Task: estimate the r2SCAN on HSE06 geometries result for the N–vacancy complex (N_O–V_Al) in α-Al₂O₃ in R-3c (charge -3, spin 1/2, about C1 symmetry, nucleus: Al with 6 O at 1.91 to 1.92 Å, part of the defect, 3.71 Å from the atom with the most spin).
Answer: aluminum-27 nuclear quadrupole coupling eQV_zz/h 3.61 MHz and net spin within the atom's Voronoi cell 0.000 electrons